DFT results

- Ga₂MnO₄ (P-3m1): r2SCAN+rVV10 (remark: not the ground state) E_f -2.01 eV per atom
- Au₂Ag₂Br₃Cl₅ (P1): r2SCAN+D3(BJ) E_f -0.53 eV per atom
- HfAuIn (F-43m): RPA@r2SCAN E_f -0.40 eV per atom
- MgCa₂Te₃ (Cc): r²SCAN E_f -1.43 eV per atom
- CdGePAs (I212121): r²SCAN E_f -0.15 eV per atom
- GaAl₅Te₆ (Cm): LDA E_f -0.38 eV per atom
- ZrAlNaO₄ (I-4): GGA-PBEsol E_f -2.82 eV per atom
- CaSrO₄ (C2): LDA E_f -2.45 eV per atom